A surface Si atom (bonded to 2 O and C, and to N of the adsorbate; 1.5 Å below the adsorbate-free surface's top heavy atom) beside adsorbed atomic N on CH3-terminated amorphous SiO2 (4.1 Si-CH3 nm⁻²) (surface coverage 0.69 nm⁻²) was studied in HSE06 ΔSCF on r2SCAN+rVV10 geometries (remark: its lab check passed, but had no case like this; one small patch, and a learned potential made the glass; at best metastable, as a reacted form is lower; a bond of the surface opens), where its Si 2p3/2 core ionization energy (relative to the vacuum level of the surface with no adsorbate, calibrated using one experimental peak) equals 107.04 eV and its Si 2p3/2 core-level shift with respect to the substrate line equals -1.07 eV.
Within PBEsol ΔSCF on r2SCAN+rVV10 geometries, a Si atom (in H3OSi; bonded to 2 H and O, and to 2 O of the surface) of the adsorbed product of the step O-SiH2(NEt2)* + H2O → O-SiH2(OH)* + HNEt2 (earlier: SiH2(NEt2)2 binds at O-H and loses NEt2 as HNEt2) on hydroxylated monoclinic HfO2(-111), with 2.3 terminal OH and 2.3 bridging OH per nm² (coverage 0.76 per nm²) (remark: its lab check passed, but had no case like this; the product may have lower forms) is found to have a Si 2p3/2 core ionization energy (relative to the vacuum level of the surface with no adsorbate, calibrated using one experimental peak) of 106.50 eV.
Within PBEsol ΔSCF on r2SCAN+rVV10 geometries, a surface Si atom (bonded to 4 Ni and Si, and to F of the adsorbate; 0.1 Å above the adsorbate-free surface's top heavy atom; one of 2 alike) beside reacted SF4 (split into F2S (on Ni) and 2 × F (on Si)) on clean NiSi(010) (Pnma setting, b the shortest axis) (surface coverage 0.89 nm⁻²) (remark: its lab check passed, but had no case like this; the thin slab distorts; the surface is metastable, as it has a lower form; other products may be lower) is found to have a Si 2p3/2 core-level binding energy relative to E_F (calibrated against one experimental peak) of 100.20 eV and a Si 2p3/2 core-level shift with respect to the substrate line of 0.43 eV.
A surface Si atom (bonded to 3 Si, and to F of the adsorbate; 1.3 Å below the adsorbate-free surface's top heavy atom) beside reacted F2 (split into 2 × F (on Si)) on Cl/Si(111) (1 ML, one Cl on each top Si) (surface coverage 0.87 nm⁻²) was studied in HSE06 ΔSCF on r2SCAN+rVV10 geometries (remark: other products may be lower), where its Si 2p3/2 core ionization energy (relative to the vacuum level of the surface with no adsorbate, calibrated using one experimental peak) equals 105.96 eV and its Si 2p3/2 core-level shift with respect to the substrate line equals 0.73 eV.
Within r2SCAN ΔSCF on r2SCAN+rVV10 geometries, a surface Si atom (bonded to H and 3 N; 0.2 Å below the adsorbate-free surface's top heavy atom; one of 2 alike) beside reacted Si2H6 (split into SiH2 (on N and Si), H (on Si) and SiH3 (on N and Si)) on bare β-Si3N4(0001) (coverage 0.67 per nm²) (remark: its lab check passed, but had no case like this; the surface is metastable, as it has a lower form; other products may be lower) is found to have a Si 2p3/2 core ionization energy (relative to the vacuum level of the surface with no adsorbate, calibrated using one experimental peak) of 106.92 eV, a Si 2p3/2 core-level shift with respect to the substrate line of 0.11 eV, an initial-state contribution to the Si 2p3/2 core-level shift relative to the substrate peak of -0.01 eV and a core-hole screening contribution to the Si 2p3/2 BE shift relative to the substrate signal of 0.12 eV.
A surface Si atom (bonded to 2 Si and Ge, and to O of the adsorbate; 2.8 Å below the adsorbate-free surface's top heavy atom) beside adsorbed atomic O on Si0.5Ge0.5(100), with OH on each dimer's Si and H on its Ge, on alternate sides of the row (coverage 0.82 per nm²) was studied in HSE06 ΔSCF on r2SCAN+rVV10 geometries (remark: one random arrangement of the alloy; a bond of the surface opens), where its Si 2p3/2 core ionization energy (relative to the vacuum level of the surface with no adsorbate, calibrated using one experimental peak) equals 104.58 eV and its Si 2p3/2 core-level shift with respect to the substrate line equals 0.84 eV.